We ran DFT-r2SCAN on Be_Ga-P_N in hexagonal GaN (q = 0, point group Cs) and found that its interatomic distance d_Be–N from the defect Be, averaged over 3 adjacent N atoms is 1.735 Å and its net spin magnetic moment is 1 Bohr magnetons.